Ba2CoMoO6 [Fm-3m], (100) surface, ending in half a plane of Ba over O by r2SCAN+U => moment within spheres of topmost atoms (Co) 2.53 μB
GdO₂ [C2/m, No. 12], (001) face, top layer O, then Gd by r2SCAN meta-GGA => moment within spheres of topmost atoms (Gd) 6.86 μB
copper(II) hexafluorotitanate [P1̄, No. 2], (100) face, top layer half a plane of Cu, then F by r2SCAN meta-GGA => moment within spheres of topmost atoms (Cu) 0.76 μB
manganese phosphorus triselenide [R3̄, No. 148], (101̄1) face, top layer Se, then Mn, Se, Se and P by r2SCAN+rVV10 => moment within spheres of topmost atoms (Mn) 4.28 μB
ZrMnP [Pnma, No. 62], (210) face, top layer P, then Zr by r2SCAN meta-GGA => moment within spheres of topmost atoms (Mn) 3.31 μB
iron(II) molybdate [P2/c, No. 13], (010) face, top layer 2 O, then Mo by r2SCAN+U => moment within spheres of topmost atoms (Fe) 3.35 μB
FeCo₃Ga₂ [P4/mmm, No. 123], (110) face, top layer FeCo₃Ga₂, then FeCo₃Ga₂ by r2SCAN meta-GGA => moment within spheres of topmost atoms (Fe) 3.11 μB, moment within spheres of topmost atoms (Co) 1.61 μB
TiFeRhGa [F-43m], (110) surface, ending in TiFeRhGa over TiFeRhGa by r2SCAN meta-GGA => moment within spheres of topmost atoms (Fe) 2.67 μB
barium magnesium rhenium oxide [Fm3̄m, No. 225], (100) face, top layer half a plane of Ba, then O by r2SCAN meta-GGA => moment within spheres of topmost atoms (Re) 0.36 μB
antiperovskite Fe₃RhN, (111) face, top layer half a plane of N, then Fe₃Rh by r2SCAN meta-GGA => moment within spheres of topmost atoms (Fe) 2.84 μB, moment within spheres of topmost atoms (Rh) 1.09 μB
CeAu₄Si₂ [Cmmm, No. 65], (001) face, top layer half a plane of CeAu₂, then Au₂Si₂ by r2SCAN meta-GGA => moment within spheres of topmost atoms (Ce) 1.04 μB
CaNiSi₂O₆ clinopyroxene, (110) face, top layer O (out of SiO₂), then SiO (out of SiO₂) and O by r2SCAN+U => moment within spheres of topmost atoms (Ni) 1.67 μB